compound & system & theory & remark & result \\
\hline
NiCp2 adsorbed on amorphous Al2O3 with 7.2 OH per nm² & coverage 0.90 per nm², intact & r²SCAN+rVV10 & one small patch, and a learned potential made the glass; the surface is metastable, as it has a lower form & shortest nonbonded C···H distance between adsorbate C and surface H 2.47 Å; largest-magnitude change in Ni-C bond length on adsorption (signed) 0.021 Å \\
aniline adsorbed on 4H-SiC(0001), with one H on each top Si atom & coverage 1.02 per nm², intact & r²SCAN+rVV10 & - & shortest nonbonded C···H distance between adsorbate C and surface H 2.83 Å \\
C2H6 adsorbed on H-terminated Si(100)-(2×1) with one H per dimer atom & coverage 0.85 per nm², intact & r²SCAN+rVV10 & - & shortest nonbonded C···H distance between adsorbate C and surface H 2.96 Å; largest-magnitude change in C-H bond length on adsorption (signed) 0.003 Å; largest change in d(C–C) from the free to the adsorbed molecule -0.001 Å \\